{"formula": "CCCHO/Ru(10-15) adsorption system", "xc": "rev-vdW-DF2", "net Bader charge on the adsorbate [e]": -1.08, "work function change on adsorption (one adsorbate per 1.35 nm²) [eV]": 0.11, "highest harmonic wavenumber of the adsorbate [cm-1]": 2952}
{"formula": "phenol adsorbed on bare RuAl(110)", "case": "not dissociated, surface concentration 1.00E14 cm-2", "xc": "r2SCAN+rVV10", "net Bader charge on the adsorbate [e]": -0.69, "work function change on adsorption [eV]": -0.87}
{"formula": "pyrrole adsorbed on W(110), with half a layer of O in threefold hollows (2×1)", "case": "not dissociated, surface concentration 0.88E14 cm-2", "xc": "r2SCAN+rVV10", "net Bader charge on the adsorbate [e]": 0.18, "work function change on adsorption [eV]": -0.84}
{"formula": "MoHCl4/Mo(110) adsorption system", "xc": "rev-vdW-DF2", "remark": "some starts fell apart, so it may be short-lived", "net Bader charge on the adsorbate [e]": -1.77, "work function change on adsorption (one adsorbate per 1.12 nm²) [eV]": 0.15, "highest harmonic wavenumber of the adsorbate [cm-1]": 1683}
{"formula": "Cl2 on the chlorinated monoclinic HfO2 (-111) surface (Cl: 2.3 terminal, 6.9 bridging per nm²)", "case": "not dissociated, surface concentration 0.76E14 cm-2", "xc": "r2SCAN+rVV10", "net Bader charge on the adsorbate [e]": -0.05, "vacuum level shift on adsorption [eV]": 0.10}
{"formula": "cyclo-CCCHCHCHCH adsorbed on Rh(211)", "xc": "rev-vdW-DF2", "net Bader charge on the adsorbate [e]": -0.44, "work function change on adsorption (one adsorbate per 1.07 nm²) [eV]": -0.63, "highest harmonic wavenumber of the adsorbate [cm-1]": 3080}
{"formula": "adsorbed CH2 on clean TiN(100)", "case": "not dissociated, surface concentration 0.86E14 cm-2", "xc": "r2SCAN+rVV10", "net Bader charge on the adsorbate [e]": -0.14, "work function change on adsorption [eV]": 0.07, "magnitude of the adsorbate's Hirshfeld spin moment [μB]": 0.00}
{"formula": "AlHMe2 adsorbed on α-cristobalite SiO2(101) with 4.9 single silanols per nm²", "case": "not dissociated, surface concentration 0.61E14 cm-2", "xc": "r2SCAN+rVV10", "net Bader charge on the adsorbate [e]": 0.10, "vacuum level shift on adsorption [eV]": 0.15}